First-principles data

With WC, we obtain for Hf3Ti3C4 [P3m1] a volume of 13.7 Å3/atom.